DFT (r2SCAN) gives Ta-for-Si substitution at the Σ5 (310)[001] STGB of fluorite CoSi2 (one solute atom per 0.89 nm²) (remark: not checked against measurements; the solute relaxes over 1 Å off that site) a segregation energy from a substitutional site in bulk CoSi2 (negative if bound) (most stable site) of -1.31 eV.